Calculated properties

FeGaIr [P6̄2m], Oᵢ× defect, 27-atom supercell, referenced to the pure elements by HSE06 hybrid DFT (remark: doubtful: it includes the strain energy of another functional's geometry) => defect formation enthalpy ΔH_f 0.2 eV
CsLaPbF6 [P3], neutral La interstitial, 27-atom cell, from the pure elements by PET-OMat-S (machine-learned potential) => defect formation enthalpy ΔH_f -0.8 eV
thallium cobalt trichloride [P6₃/mmc], Oᵢ× defect, 30-atom supercell, referenced to the pure elements by HSE06 hybrid DFT (remark: doubtful: it includes the strain energy of another functional's geometry) => defect formation enthalpy ΔH_f 0.9 eV
Zr4Ag [I4/mmm], neutral Zr interstitial, 25-atom cell, Zr-rich by HSE06 hybrid DFT (remark: doubtful: it includes the strain energy of another functional's geometry) => defect formation enthalpy ΔH_f 4.0 eV